Simulation summary

Task: estimate the PBEsol + Boltzmann transport with a constant relaxation time result for tetragonal Pd5SnSi (P4/mmm) (r2SCAN structure) (remark: the same calculation in r2SCAN missed its lab check on Hall coefficients for a constant mean free path).
Answer: ordinary Hall coefficient for B ∥ a and ωcτ ≪ 1 at 295 K (RH < 0 for electrons) 7.05 ×10⁻¹⁰ m³/C, low-field ordinary RH (295 K, H ∥ c) 2.15 ×10⁻¹⁰ m³/C and direction-averaged ordinary low-field Hall coefficient RH at 295 K (negative for electrons) 5.42 ×10⁻¹⁰ m³/C

Q: What does r²SCAN + spin-orbit coupling + Boltzmann transport with a constant relaxation time give for cubic Na3AgIn2 (Fd-3m) (r2SCAN structure) (remark: the same calculation in r2SCAN missed its lab check on Hall coefficients for a constant mean free path; may not be converged)?
A: The weak-field ordinary Hall coefficient at 295 K is 17.2 ×10⁻¹⁰ m³/C.

Q: What does r²SCAN + Boltzmann transport with a constant mean free path give for cubic Ag2ScAl (Fm-3m) (r2SCAN structure) (remark: this method missed its lab check)?
A: The weak-field ordinary Hall coefficient at 295 K is 2.81 ×10⁻¹⁰ m³/C.

Q: What does PBEsol + Boltzmann transport with a constant mean free path give for cubic La4MgIr (F-43m) (r2SCAN structure) (remark: the same calculation in r2SCAN missed its lab check)?
A: The weak-field ordinary Hall coefficient at 295 K is -2.17 ×10⁻¹⁰ m³/C.

Q: What does r²SCAN + spin-orbit coupling + Boltzmann transport with a constant mean free path give for cubic dirhodium phosphide (Fm-3m) (r2SCAN structure) (remark: the same calculation in r2SCAN missed its lab check)?
A: The weak-field ordinary Hall coefficient at 295 K is 2.46 ×10⁻¹⁰ m³/C.

Q: What does r²SCAN + Boltzmann transport with electron-phonon scattering give for BaPt (P63/mmc) (remark: this method missed its lab check on Hall coefficients for a constant mean free path; may not be converged)?
A: The ordinary Hall coefficient for B ∥ a and ωcτ ≪ 1 at 295 K (RH < 0 for electrons) is 17.6 ×10⁻¹⁰ m³/C, the low-field ordinary RH (295 K, H ∥ c) is 11.7 ×10⁻¹⁰ m³/C, the direction-averaged ordinary low-field Hall coefficient RH at 295 K (negative for electrons) is 15.6 ×10⁻¹⁰ m³/C and the lattice-scattering-limited Hall mobility at 295 K based on averages over directions is 56 cm2/V·s.

Q: What does LAK + Boltzmann transport with a constant relaxation time give for cubic ScRh3C (Pm-3m) (r2SCAN structure) (remark: the same calculation in r2SCAN missed its lab check on Hall coefficients for a constant mean free path; its Fermi surface is small, so slight doping could change this greatly)?
A: The weak-field ordinary Hall coefficient at 295 K is 150 ×10⁻¹⁰ m³/C.

Task: estimate the r²SCAN + Boltzmann transport with a constant mean free path result for rock-salt HfC (Fm-3m) (r2SCAN structure) (remark: this method missed its lab check; the mean Hall coefficient's sign depends on the scattering that is assumed; the bands' parts of the mean Hall coefficient nearly cancel, so unequal scattering could change even its sign).
Answer: weak-field ordinary Hall coefficient at 295 K -4.93 ×10⁻¹⁰ m³/C